Q: What does PBEsol give for ScZn$_2$ [P$\bar{6}$2m]?
A: The N(E) within ~0.4 eV of E$_F$ is 0.538 states/eV per atom and the total-energy difference E − E_P6/mmm is 12.45 meV/atom.

Task: estimate the LDA result for TiCu [Pmmm] (on the lattice of TiIr).
Answer: N(E) within ~0.4 eV of E$_F$ 1.475 states/eV per atom and maximum site-projected spin moment 0.001 Bohr magnetons

Task: estimate the r2SCAN result for Ti$_2$MoNi [Cmmm].
Answer: N(E) within ~0.4 eV of E$_F$ 0.875 states/eV per atom

Task: estimate the PBEsol+SOC result for HfTaO$_4$ [I4$_1$md] (on the lattice of HfVO4).
Answer: N(E) within ~0.4 eV of E$_F$ 0.422 states/eV per atom

Q: What does PBEsol give for In$_2$ScTi$_5$Ag$_4$ [I4/mmm]?
A: The N(E) within ~0.4 eV of E$_F$ is 1.132 states/eV per atom, the spin polarisation near the Fermi level is 6.62 %, the arithmetic mean of the Voigt and Reuss shear moduli is 45.48 GPa, the Young's modulus (Voigt–Reuss–Hill average) is 120.2 GPa, the largest normal-mode wavenumber at the simulation cell's Brillouin-zone center is 250.0 1/cm and the maximum site-projected spin moment is 0.895 Bohr magnetons.

Q: What does HSE06 give for Co3PtAl4 [R3]?
A: The N(E) within ~0.4 eV of E$_F$ is 0.169 states/eV per atom, the spin polarisation near the Fermi level is 25.31 % and the maximum site-projected spin moment is 1.785 Bohr magnetons.

Task: estimate the PBEsol result for ZrSc [Pmma] (1 + 1 superlattice).
Answer: N(E) within ~0.4 eV of E$_F$ 1.325 states/eV per atom, direction-averaged ω$_p$ 3.432 eV and mean ρ$_0$ × λ over crystal directions 11.67 10⁻¹⁶ Ω m²

Task: estimate the PBEsol result for Cd$_2$SnPbPSb$_3$ [P1].
Answer: N(E) within ~0.4 eV of E$_F$ 0.138 states/eV per atom, largest normal-mode wavenumber at the simulation cell's Brillouin-zone center 296.3 1/cm and energy of mixing ΔE$_{mix}$ (reference states: Cd$_2$Sn$_2$PSb$_3$ and Cd$_2$Pb$_2$PSb$_3$, both in space group C2) -0.137 meV/atom

Q: What does r2SCAN+rVV10 give for Hf$_3$MoSi$_2$ [P2/m] (remark: doubtful: the average over energy may be far from the value at the Fermi level itself, and can even change the other way)?
A: The N(E) within ~0.4 eV of E$_F$ is 0.551 states/eV per atom.

Q: What does AM05 give for TaPt$_3$ [Fmmm]?
A: The N(E) within ~0.4 eV of E$_F$ is 0.447 states/eV per atom.

Q: What does r2SCAN+SOC give for Mo$_2$RuRh$_3$Si$_2$ [I4mm]?
A: The N(E) within ~0.4 eV of E$_F$ is 0.475 states/eV per atom.

Q: What does PBEsol give for CdO [P6$_3$/mmc]?
A: The N(E) within ~0.4 eV of E$_F$ is 0.271 states/eV per atom.

Q: What does r2SCAN give for ZrTiCl5F [I4mm] (remark: not the ground state)?
A: The N(E) within ~0.4 eV of E$_F$ is 0.334 states/eV per atom, the spin polarisation near the Fermi level is 86.29 % and the maximum site-projected spin moment is 1.236 Bohr magnetons.

Task: estimate the N12 result for V$_3$Cu$_2$ [I4/mmm].
Answer: N(E) within ~0.4 eV of E$_F$ 0.813 states/eV per atom

Q: What does optPBE-vdW give for Ga3Al3P2Sb4 [P3m1] (on the lattice of Ga3Al3P2As4)?
A: The N(E) within ~0.4 eV of E$_F$ is 0.064 states/eV per atom.

Q: What does r2SCAN give for Ge$_2$Te$_3$ [P$\bar{3}$1m]?
A: The N(E) within ~0.4 eV of E$_F$ is 0.357 states/eV per atom.

Task: estimate the HSE06 result for MgYAg2 [P4/mmm].
Answer: N(E) within ~0.4 eV of E$_F$ 0.468 states/eV per atom and largest normal-mode wavenumber at the simulation cell's Brillouin-zone center 203.6 1/cm

Task: estimate the HSE06 result for ordered PdAl$_{0.25}$Ga$_{0.75}$ [Im$\bar{3}$m].
Answer: N(E) within ~0.4 eV of E$_F$ 0.289 states/eV per atom, arithmetic mean of the Voigt and Reuss shear moduli 42.00 GPa, Young's modulus (Voigt–Reuss–Hill average) 115.6 GPa, largest normal-mode wavenumber at the simulation cell's Brillouin-zone center 233.9 1/cm, Poisson's ratio (Hill) 0.376 and longitudinal sound velocity v$_l$ (polycrystalline) 4.721 km/s

Q: What does r2SCAN give for ReAl$_5$ [Amm2]?
A: The N(E) within ~0.4 eV of E$_F$ is 0.198 states/eV per atom and the largest normal-mode wavenumber at the simulation cell's Brillouin-zone center is 443.9 1/cm.

Task: estimate the LDA result for NbV5N3 [Cm].
Answer: N(E) within ~0.4 eV of E$_F$ 0.619 states/eV per atom

Task: estimate the WC result for BaGa3In [Fmm2].
Answer: N(E) within ~0.4 eV of E$_F$ 0.291 states/eV per atom

Q: What does r2SCAN+rVV10 give for CuPd3Ni4 [R-3m]?
A: The N(E) within ~0.4 eV of E$_F$ is 0.750 states/eV per atom, the spin polarisation near the Fermi level is -58.00 % and the maximum site-projected spin moment is 0.943 Bohr magnetons.

Task: estimate the PBEsol result for YOs$_2$Si$_2$ [I4/mmm].
Answer: N(E) within ~0.4 eV of E$_F$ 0.572 states/eV per atom and largest normal-mode wavenumber at the simulation cell's Brillouin-zone center 435.7 1/cm

Task: estimate the rev-vdW-DF2 result for AuPSe$_2$ [P1].
Answer: N(E) within ~0.4 eV of E$_F$ 0.227 states/eV per atom